Calculated properties

crystal, symmetry, functional, result
tetragonal ordered Hf₀.₂₅Ti₀.₇₅S₂, P4̄m2, PBE, enthalpy of formation -1.04 eV/atom
cubic Eu₃FeO, Pm3̄m, WC, magnetic moment 4.46 Bohr magnetons per atom
cubic ordered Zn₀.₂₅Cd₀.₇₅S, P4̄3m, MACE-MPA-0 (machine-learned potential), V/N 24.6 A^3/atom
trigonal In₂LaN₃, P3̄m1, PBEsol, mass density 7.974 g/cm3; average distance from each atom to its closest neighbor 2.407 Å; cell length a 3.478 Å; unit-cell edge length c 8.163 Å; average In-site bond length (6 nearest neighbors) 2.392 Å